At the r2SCAN+rVV10 level, orthorhombic In10IrS10 [Pbam] shows an average In Bader charge of 1.09 e, an average Ir Bader charge of -1.22 e and an average S Bader charge of -0.97 e. According to DFT (r2SCAN), tetragonal NiRu2Pt2 [I4/mmm] has an average Ni Bader charge of 0.42 e, an average Ru Bader charge of 0.20 e and an average Pt Bader charge of -0.41 e. According to DFT (r2SCAN), rhombohedral Ni3Pt4 [R3] has an average Ni Bader charge of 0.41 e and an average Pt Bader charge of -0.31 e. At the r2SCAN+U level, monoclinic NaBa4Pu3O12 [C2/m] shows an average Na Bader charge of 0.88 e, an average Ba Bader charge of 1.60 e, an average Pu Bader charge of 2.52 e and an average O Bader charge of -1.24 e. At the r2SCAN+U level, MgZnNiMnTi4O12 [P1] shows an average Mg Bader charge of 1.77 e, an average Zn Bader charge of 1.39 e, an average Ni Bader charge of 1.36 e, an average Mn Bader charge of 1.58 e, an average Ti Bader charge of 2.35 e and an average O Bader charge of -1.29 e. At the DFT (r2SCAN) level, tetragonal AgAu5Zn4 [P4/mmm] shows an average Ag Bader charge of 0.20 e, an average Au Bader charge of -0.55 e and an average Zn Bader charge of 0.63 e. At the r2SCAN+U+rVV10 level, Ag2CoF5 [Pbam] shows an average Ag Bader charge of 1.00 e, an average Co Bader charge of 1.67 e and an average F Bader charge of -0.73 e. According to DFT (r2SCAN), orthorhombic LaYPtZn [Amm2] has an average La Bader charge of 1.31 e, an average Y Bader charge of 1.62 e, an average Pt Bader charge of -1.99 e and an average Zn Bader charge of -0.94 e. At the DFT (r2SCAN) level, tetragonal K3CmF8 [I4/mmm] shows an average K Bader charge of 0.91 e, a Bader partial charge averaged over Cm sites of 2.77 e and an average F Bader charge of -0.69 e. At the DFT (r2SCAN) level, L12 FePd3 [Pm-3m] shows an average Fe Bader charge of 0.84 e and an average Pd Bader charge of -0.28 e. According to DFT (r2SCAN), monoclinic Ba3Au3In8 [C2/m] has an average Ba Bader charge of 1.20 e, an average Au Bader charge of -1.10 e and an average In Bader charge of -0.04 e. At the DFT (r2SCAN) level, tetragonal La2YIn3 [P4/mmm] shows an average La Bader charge of 1.17 e, an average Y Bader charge of 1.44 e and an average In Bader charge of -1.26 e. At the DFT (r2SCAN) level, monoclinic Sn3(PO4)2 [P2_1/c] shows an average Sn Bader charge of 1.49 e, an average P Bader charge of 3.87 e and an average O Bader charge of -1.53 e. According to r2SCAN+rVV10, rhombohedral Y8BiSb3Te4 [R-3m] has an average Y Bader charge of 1.69 e, an average Bi Bader charge of -1.77 e, an average Sb Bader charge of -1.89 e and an average Te Bader charge of -1.52 e. According to DFT (r2SCAN), cubic Laves phase LaAl2 [Fd-3m] has an average La Bader charge of 1.10 e and an average Al Bader charge of -0.55 e. According to r2SCAN+rVV10, tetragonal NiIn2SnTe [P4/mmm] has an average Ni Bader charge of -0.63 e, an average In Bader charge of 0.51 e, an average Sn Bader charge of 0.50 e and an average Te Bader charge of -0.89 e.